Computed values

- MnCo5 (101) in P4/mmm, 9.5 Å thick layer: r²SCAN (remark: doubtful) net magnetization 2.04 μB/atom
- ordered W0.5Mo0.5Ge2 (110) in P4/mmm, 11.7 Å thick layer: vdW-DF3-opt1 computed energy gap 0.00 eV
- Mg2YBiO6 in R3, antimony-on-bismuth substitution, 1 of 4 replaced: r2SCAN+rVV10 (remark: doubtful: it includes the strain energy of another functional's geometry) substitution energy E_sub -2.44 eV
- ZnGeSn2O6 in R3, Cu substituting for Zn, 1 in 4: DD-PBE0 computed widest gap in the density of states around E_F 1.287 eV, computed energy separation between the highest filled and lowest empty states 0.000 eV, net spin magnetisation per cell 1 Bohr magnetons, maximum local spin moment 0.164 Bohr magnetons